MACE-MPA-0 (machine-learned potential) run on LaSr₂BaO₄ (space group Cm) finished: bulk modulus B = 68 GPa
r²SCAN+SOC run on Ta4WRu (space group P4/mmm) finished: atomic volume = 17 A^3/atom
r2SCAN run on Ir₂LaB₂N (space group I4/mmm) finished: (ρλ)_c = 23.74 10⁻¹⁶ Ω m²
PBEsol run on ZnPt₂Fe (space group P4/mmm) finished: DOS near EF (about ±0.2 eV) = 0.466 states/eV per atom, average Fermi velocity = 5.798 10⁵ m/s, spin polarization near the Fermi level = -36.71 %, modulus of rigidity (Hill average) = 90.41 GPa, E_Hill = 238.1 GPa, elastic stiffness coefficient c11 = 375.1 GPa
HSE06 run on Au₂SrBa₄S₇O (space group Cm), -1.5% biaxial strain in the (100) plane finished: longest Ba bond length in the first coordination shell = 3.498 angstrom
PBEsol run on β-MnB finished: total magnetic moment per atom = 0.9 Bohr magnetons per atom [lab value: saturation moment per atom = 0.96 μB (extrapolated to 0 K)]
r²SCAN+SOC run on Al₂CoY (space group Cmcm), +1.5% uniaxial strain along [100], other dimensions held finished: DOS near EF (about ±0.2 eV) = 0.724 states/eV per atom, ΔE vs. the undeformed cell = 2.217 meV atom⁻¹, tension-positive uniaxial stress = 2.587 GPa
LDA run on AlGaPbTe₄ (space group P4/nbm) finished: modulus of rigidity (Hill average) = 17.95 GPa, E_Hill = 45.93 GPa, elastic stiffness coefficient c11 = 47.19 GPa, elastic stiffness coefficient c12 = 30.19 GPa, elastic stiffness coefficient c13 = 20.07 GPa